DFT results

Compound & Symmetry & System & Method & Remark & E − E(FM start) [meV per Mn atom] \\
\hline
Sc2MnZn & Cmmm, no. 65 & 120° spiral magnetic order & LDA & doubtful: it includes the strain energy of another functional's geometry & 1.080 \\
TaMnIr2 & P4/mmm, no. 123 & up-up-down spin configuration & BLYP & doubtful & 31.19 \\
MnHgTe2 & R-3m, no. 166 & noncollinear tetrahedral spin configuration & LDA & doubtful & 68.66 \\
Nb2VMn3 & P63/mmc, no. 194 & magnetic moments in a 120° arrangement & PBEsol & - & -0.457 \\
YMnC2 & Cmcm, no. 63 & 90° spiral magnetic order & HSE06 & doubtful: it includes the strain energy of another functional's geometry & 168.5 \\
MnSe & P63/mmc & spins up-up-down-down & HISS & doubtful: the result may owe much to the strain of another method's geometry & -138.8 \\
MnBPb & P21/m, no. 11 & ↑↓↑↓ spin order & HSE12s & doubtful: the result may owe much to the strain of another method's geometry & -155.9 \\
Nb2MnIr3 & Cmmm & spins 120° spiral & r²SCAN & doubtful & 129.3 \\
FeB-type manganese monoboride & Pnma, no. 62 & uudd state & r²SCAN & doubtful: it includes the strain energy of another functional's geometry & 133.9 \\
Ba2MnNiAs2N & P1 & spins up-up-down & optB86b-vdW & doubtful: it includes the strain energy of another functional's geometry & 29.49 \\
Mn3Pt & Pm-3m & spins up-up-down & r²SCAN & doubtful & -177.7 \\
Ba2PbMnO6 & P-3m1, no. 164 & 120° spiral magnetic order & HSE06 & doubtful & -10.79 \\